First-principles data

Crystal	Symmetry	System	Theory	Remark	Result
(101) surface of α-cristobalite SiO$_{2}$ with 4.9 Q³ silanols/nm²	-	band of the bend of OH bonded to Hf (mixed with the Hf-O stretch of OH bonded to Hf; torsion of OH bonded to Si; the lower in wavenumber of 2 such; one mode per cell) at the reacting site before the step O-HfCl(OH)2* + H2O → O-Hf(OH)3* + HCl (earlier: HfCl4 binds at O-H and loses Cl as HCl, then H2O replaces the grafted group's Cl with OH, releasing HCl (twice)), A$_{cell}$ = 1.6 nm²	DFT (PBEsol)	such values missed their lab check in r2SCAN+rVV10	ω$_{harm}$ 523 cm-1
H–Si(100)(2×1) with one Si–H bond per dimer atom	-	band of the torsion of CH3 bonded to C (2 modes per cell) at the reacting site after the step Si-H* + Mo(NtBu)2(NMe2)2 → Si-Mo(NtBu)2(NMe2)* + HNMe2, A$_{cell}$ = 1.2 nm²	r2SCAN+rVV10	the product may have lower forms	intensity-weighted band center in the harmonic approximation 302 cm-1; ν̃_harm with H replaced by ²H 220 cm-1
3C-silicon carbide	F-43m	C-on-Si antisite defect complexed with a C-on-Si antisite defect, 3C polytype, charge +1, Cs symmetry, local vibrational mode: the 2nd highest of 5	HSE06 at r2SCAN's lattice	may lie within the host's longitudinal optical band	harmonic vibrational wavenumber 1019 cm-1
zincblende aluminum arsenide	F-43m	Be incorporated on the Al sublattice complexed with an interstitial H atom, charge 0, C3v symmetry, local vibrational mode: the 2nd highest of 5, 2-fold degenerate	PBEsol at r2SCAN's lattice	-	vibrational wavenumber in the harmonic approximation using a cell with 64 sites and a single k point 558 cm-1
H-terminated Ge(111) (one H per surface Ge atom)	-	band of the bend of GeH bonded to three Ge (8 modes per cell) at the reacting site after the step Ge-H* + SiMe3(NMe2) → Ge-SiMe3* + HNMe2, A$_{cell}$ = 1.2 nm²	rev-vdW-DF2	the product may have lower forms	intensity-weighted band center in the harmonic approximation 559 cm-1
pristine Mo(110)	-	band of the antisymmetric deformation of CH3 bonded to Al and Mo (the higher in wavenumber of 2 such; one mode per cell) at the reacting site after the step AlHMe2 → AlMe2* + H*, A$_{cell}$ = 1.1 nm²	rev-vdW-DF2	such values missed their lab check in r2SCAN+rVV10; the product may have lower forms	ω$_{harm}$ 1375 cm-1
hydroxylated monoclinic HfO2(-111), with 2.3 terminal OH and 2.3 bridging OH per nm²	-	band of the O-H stretch of hydrogen-bonded OH bonded to two Hf (the lower in wavenumber of 2 such; one mode per cell) at the reacting site after the step O-H* + Si2Cl6 → O-Si(SiCl3)Cl2* + HCl (SiCl3 = trichlorosilyl), 1.3 nm² cell	DFT (PBEsol)	such values missed their lab check in r2SCAN+rVV10; the product may have lower forms	ω$_{harm}$ 2774 cm-1
cubic yttrium oxide	-	Ge incorporated on the Y sublattice complexed with N incorporated on the O sublattice, charge +1, C1 symmetry, local vibrational mode: the 2nd highest of 4, mainly a stretch of Ge-N	r2SCAN meta-GGA	its lab check passed, but had no case like this	harmonic vibrational wavenumber 657 cm-1; harmonic vibrational frequency with the defect's ¹⁴N replaced by ¹⁵N 650 cm-1; harmonic frequency ω with an O atom 3.03 Å away from the defect's N labeled as ¹⁸O instead of ¹⁶O 644 cm-1
zincblende gallium arsenide	F-43m	Se incorporated on the As sublattice complexed with Si incorporated on the As sublattice, charge 0, Cs symmetry, local vibrational mode: the 3rd highest of 3, mainly a stretch of Ga-Si	r2SCAN meta-GGA	-	harmonic vibrational wavenumber 383 cm-1; vibrational wavenumber in the harmonic approximation using a cell with 64 sites and a single k point 382 cm-1; harmonic LVM frequency ω with ³⁰Si instead of ²⁸Si as the defect Si atom 373 cm-1
amorphous InGaZnO$_{4}$ with 6.9 OH/nm²	-	band of the C-C stretch of CH3 bonded to C (mixed with the rock of CH3 bonded to C; the lower in wavenumber of 2 such; 2 modes per cell) at the reacting site after the step O-H* + Si(OEt)4 → O-Si(OEt)3* + EtOH, A$_{cell}$ = 1.2 nm²	r2SCAN+rVV10	such values missed their lab check in r2SCAN+rVV10; one small patch, and a learned potential made the glass; the product may have lower forms	intensity-weighted band center in the harmonic approximation 949 cm-1
hydroxylated α-Al2O3(0001), with 15.3 bridging OH per nm²	-	band of the rock of CH3 bonded to N (mixed with the bend of OH bonded to two Al; the 2nd highest in wavenumber of 3 such; 2 modes per cell) at the reacting site before the step O-H* + O-SiMe2(NMe2)* → (O)2SiMe2* + HNMe2 (earlier: SiMe2(NMe2)2 binds at O-H and loses NMe2 as HNMe2), 1.4 nm² cell	rev-vdW-DF2	such values missed their lab check in r2SCAN+rVV10	intensity-weighted band center in the harmonic approximation 1146 cm-1
pristine Ru(0001)	-	band of the skeletal bend at CH bonded to two C and Ru (mixed with the skeletal bend at Ru bonded to two C and 9 Ru; bend of CH bonded to two C and Ru; the higher in wavenumber of 2 such; one mode per cell) at the reacting site before the step C5H5* → C5H4* + H* (earlier: Cp is adsorbed alone), A$_{cell}$ = 1.0 nm²	r2SCAN+rVV10	such values missed their lab check in r2SCAN+rVV10	ω$_{harm}$ 770 cm-1